{"compound": "tetragonal Li2U3O7(PO4)2", "space_group": "I4_1/amd", "method": "r²SCAN", "hole mass (in the ab plane) [m_e]": 14, "hole mass (along c) [m_e]": 33}
{"compound": "C8H12Cl2N6O4", "space_group": "C2/c", "method": "r²SCAN+rVV10 shifted to the HSE06 gap", "refractive index at long wavelengths": 1.88, "electronic permittivity": 3.54, "refractive index at 589 nm": 2.01, "birefringence at long wavelengths": 0.353, "birefringence at 589 nm": 0.375, "onset of direct absorption at 1 per μm [eV]": 2.51}
{"compound": "monoclinic HgHF3", "space_group": "P2_1/c", "method": "r²SCAN", "energy above hull [meV/atom]": 23, "cohesive energy [eV/atom]": 2.69, "density [g/cm³]": 6.94, "formation energy with spin-orbit coupling [eV/atom]": -1.592}
{"compound": "tetragonal ordered BaIn2Ga0.5Al1.5", "space_group": "P-4m2", "method": "r²SCAN", "electrons per atom (filled shells, Ba 5p)": 5.9, "band centre from the Fermi level (filled shells, Ba 5p) [eV]": -14.00, "electrons per atom (filled shells, In 5s)": 1.1, "band centre from the Fermi level (filled shells, In 5s) [eV]": -5.92, "electrons per atom (filled shells, In 5p)": 2.3, "band centre from the Fermi level (filled shells, In 5p) [eV]": -2.95}
{"compound": "cubic ScTiZnGa", "space_group": "F-43m", "method": "r²SCAN", "magnetic moment [μB per atom]": 0.00}
{"compound": "orthorhombic Cs4Mg3H10", "space_group": "Cmce", "method": "r²SCAN shifted to the HSE06 gap", "refractive index at long wavelengths": 1.78, "electronic permittivity": 3.15, "refractive index at 589 nm": 1.82, "birefringence at long wavelengths": 0.010, "birefringence at 589 nm": 0.010, "Abbe number": 24}
{"compound": "triclinic NH4ZnBP2O8", "space_group": "P-1", "method": "r²SCAN", "electron density of states mass [m_e]": 0.57, "effective density of conduction states at 300 K [per cm³]": 1.1e+19, "distance to the next conduction band [eV]": 2.10, "hole mass [m_e]": 13, "hole density of states mass [m_e]": 9.5, "effective density of valence states at 300 K [per cm³]": 7.4e+20}
{"compound": "orthorhombic ErSnGe", "space_group": "Cmcm", "method": "r²SCAN", "shear modulus [GPa]": 46.4, "Young's modulus [GPa]": 115, "Poisson ratio": 0.24, "density [g/cm³]": 8.60, "hydrostatic bulk modulus [GPa]": 70.9, "universal anisotropy index": 0.61}